Computed values

According to DFT-PBEsol, Rb₈K₄AsP₃ [Imm2, #44] has an energy of mixing ΔE_mix (reference states: Rb₂KAs and Rb₂KP, both in space group P63/mmc) of 0.660 meV atom⁻¹.